| formula | symmetry | system | functional | remark | result |
|---|---|---|---|---|---|
| TaNi2TeSe | Pnma | r2SCAN cell and atomic positions, with c > a > b | DFT-r2SCAN | without dispersion, so weakly bound layers or chains may lie too far apart | ρλ along the a axis at constant λ 12.9 ×10⁻¹⁶ Ω m²; resistivity–mean free path product for transport along b, constant-λ approximation 16.7 ×10⁻¹⁶ Ω m²; ρλ along the c axis at constant λ 588 ×10⁻¹⁶ Ω m²; ρλ (constant λ, from direction-averaged σ) 21.5 ×10⁻¹⁶ Ω m² |
| tetragonal PdBi2 | - | r²SCAN geometry | DFT-PBEsol | without dispersion, so weakly bound layers or chains may lie too far apart; the lattice has imaginary phonons at 295 K in one or more functionals | ρλ along the a axis at constant λ 11.7 ×10⁻¹⁶ Ω m²; ρλ along the c axis at constant λ 14.0 ×10⁻¹⁶ Ω m²; ρλ (constant λ, from direction-averaged σ) 12.4 ×10⁻¹⁶ Ω m² |
| D022 TaNi3 | I4/mmm | r²SCAN geometry | DFT-PBEsol | - | ρλ along the a axis at constant λ 12.3 ×10⁻¹⁶ Ω m²; ρλ along the c axis at constant λ 15.9 ×10⁻¹⁶ Ω m²; ρλ (constant λ, from direction-averaged σ) 13.3 ×10⁻¹⁶ Ω m² |
| RbAg5Se3 | P4/nbm | r²SCAN geometry | r2SCAN+SOC | its Fermi surface is small, so slight doping could change this greatly | ρλ along the a axis at constant λ 423 ×10⁻¹⁶ Ω m²; ρλ along the c axis at constant λ 882 ×10⁻¹⁶ Ω m²; ρλ (constant λ, from direction-averaged σ) 512 ×10⁻¹⁶ Ω m² |
| YPt2Si | Pnma | r2SCAN-relaxed structure, c < b < a | DFT-PBEsol | - | ρλ along the a axis at constant λ 34.3 ×10⁻¹⁶ Ω m²; resistivity–mean free path product for transport along b, constant-λ approximation 20.1 ×10⁻¹⁶ Ω m²; ρλ along the c axis at constant λ 21.3 ×10⁻¹⁶ Ω m²; ρλ (constant λ, from direction-averaged σ) 23.9 ×10⁻¹⁶ Ω m² |
| antiperovskite Sc3InC | Pm-3m | r2SCAN structure | DFT-r2SCAN | its Fermi surface is small, so slight doping could change this greatly | ρλ at constant λ 229 ×10⁻¹⁶ Ω m² |
| Y3Pd2 | R-3 | r²SCAN geometry | LAK | a lower, magnetic state may exist | ρλ along the a axis at constant λ 31.4 ×10⁻¹⁶ Ω m²; ρλ along the c axis at constant λ 23.0 ×10⁻¹⁶ Ω m²; ρλ (constant λ, from direction-averaged σ) 28.0 ×10⁻¹⁶ Ω m² |
| YIrSi | Pnma | r2SCAN structure, axes b < a < c | r2SCAN+SOC | - | ρλ along the a axis at constant λ 41.2 ×10⁻¹⁶ Ω m²; resistivity–mean free path product for transport along b, constant-λ approximation 22.5 ×10⁻¹⁶ Ω m²; ρλ along the c axis at constant λ 33.1 ×10⁻¹⁶ Ω m²; ρλ (constant λ, from direction-averaged σ) 30.3 ×10⁻¹⁶ Ω m² |
| Sc4BCl6 | Pbam | crystal structure from r2SCAN, cell edges c, a, b in order of increasing length | DFT-PBEsol | - | ρλ along the a axis at constant λ 209 ×10⁻¹⁶ Ω m²; resistivity–mean free path product for transport along b, constant-λ approximation 195 ×10⁻¹⁶ Ω m²; ρλ along the c axis at constant λ 20.6 ×10⁻¹⁶ Ω m²; ρλ (constant λ, from direction-averaged σ) 51.4 ×10⁻¹⁶ Ω m² |
| MnP-type zirconium monotelluride | Pnma | r2SCAN-optimized geometry with lattice parameters b < c < a | r2SCAN+SOC | - | ρλ along the a axis at constant λ 41.9 ×10⁻¹⁶ Ω m²; resistivity–mean free path product for transport along b, constant-λ approximation 33.9 ×10⁻¹⁶ Ω m²; ρλ along the c axis at constant λ 58.7 ×10⁻¹⁶ Ω m²; ρλ (constant λ, from direction-averaged σ) 42.6 ×10⁻¹⁶ Ω m² |
| SrPd2Si2 | I4/mmm | r²SCAN geometry | r2SCAN+SOC | - | ρλ along the a axis at constant λ 10.7 ×10⁻¹⁶ Ω m²; ρλ along the c axis at constant λ 12.1 ×10⁻¹⁶ Ω m²; ρλ (constant λ, from direction-averaged σ) 11.1 ×10⁻¹⁶ Ω m² |
| Hf3AlN | Cmcm | r²SCAN geometry, a < c < b setting | LAK | - | ρλ along the a axis at constant λ 8.08 ×10⁻¹⁶ Ω m²; resistivity–mean free path product for transport along b, constant-λ approximation 56.6 ×10⁻¹⁶ Ω m²; ρλ along the c axis at constant λ 18.9 ×10⁻¹⁶ Ω m²; ρλ (constant λ, from direction-averaged σ) 15.4 ×10⁻¹⁶ Ω m² |
| antifluorite dirhodium phosphide | - | r²SCAN geometry | r2SCAN+SOC | - | ρλ at constant λ 9.64 ×10⁻¹⁶ Ω m² |
| filled β-Mn-type Mo3Pd2N | - | r²SCAN geometry | DFT-PBEsol | - | ρλ at constant λ 50.8 ×10⁻¹⁶ Ω m² |
| YPdSn | Pnma | r2SCAN cell and atomic positions, with c > a > b | DFT-r2SCAN | - | ρλ along the a axis at constant λ 20.0 ×10⁻¹⁶ Ω m²; resistivity–mean free path product for transport along b, constant-λ approximation 14.3 ×10⁻¹⁶ Ω m²; ρλ along the c axis at constant λ 25.7 ×10⁻¹⁶ Ω m²; ρλ (constant λ, from direction-averaged σ) 18.9 ×10⁻¹⁶ Ω m² |
| D024 ZrPd3 | - | r²SCAN geometry | LAK | - | ρλ along the a axis at constant λ 39.1 ×10⁻¹⁶ Ω m²; ρλ along the c axis at constant λ 23.7 ×10⁻¹⁶ Ω m²; ρλ (constant λ, from direction-averaged σ) 32.1 ×10⁻¹⁶ Ω m² |
| KRh2As2 | I4/mmm | r²SCAN geometry | DFT-HSE06 | - | ρλ along the a axis at constant λ 18.9 ×10⁻¹⁶ Ω m²; ρλ along the c axis at constant λ 128 ×10⁻¹⁶ Ω m²; ρλ (constant λ, from direction-averaged σ) 26.5 ×10⁻¹⁶ Ω m² |
| SrIn4 | C2/m | r2SCAN structure, axes b < c < a | DFT-HSE06 | - | ρλ (constant λ, from direction-averaged σ) 24.6 ×10⁻¹⁶ Ω m² |
| WP2 | Cmc21 | r2SCAN structure, axes a < c < b | LAK | - | ρλ along the a axis at constant λ 39.1 ×10⁻¹⁶ Ω m²; resistivity–mean free path product for transport along b, constant-λ approximation 76.0 ×10⁻¹⁶ Ω m²; ρλ along the c axis at constant λ 31.5 ×10⁻¹⁶ Ω m²; ρλ (constant λ, from direction-averaged σ) 42.6 ×10⁻¹⁶ Ω m² |
| MgHg | Pm-3m | r2SCAN structure | DFT-HSE06 | - | ρλ at constant λ 8.08 ×10⁻¹⁶ Ω m² |
| tungsten (W) | - | - | DFT-HSE06 | not checked against measurements | ρλ at constant λ 9.95 ×10⁻¹⁶ Ω m² |
| YRh3Si2 | Imma | crystal structure from r2SCAN, cell edges c, a, b in order of increasing length | LAK | - | ρλ along the a axis at constant λ 21.3 ×10⁻¹⁶ Ω m²; resistivity–mean free path product for transport along b, constant-λ approximation 62.0 ×10⁻¹⁶ Ω m²; ρλ along the c axis at constant λ 63.7 ×10⁻¹⁶ Ω m²; ρλ (constant λ, from direction-averaged σ) 38.1 ×10⁻¹⁶ Ω m² |
| LaIr2As2 | P4/nmm | r²SCAN geometry | LAK | - | ρλ along the a axis at constant λ 18.0 ×10⁻¹⁶ Ω m²; ρλ along the c axis at constant λ 31.3 ×10⁻¹⁶ Ω m²; ρλ (constant λ, from direction-averaged σ) 20.9 ×10⁻¹⁶ Ω m² |
| Mo3B2 | P4/mbm | r2SCAN structure | DFT-r2SCAN | - | ρλ along the a axis at constant λ 8.15 ×10⁻¹⁶ Ω m²; ρλ along the c axis at constant λ 10.5 ×10⁻¹⁶ Ω m²; ρλ (constant λ, from direction-averaged σ) 8.81 ×10⁻¹⁶ Ω m² |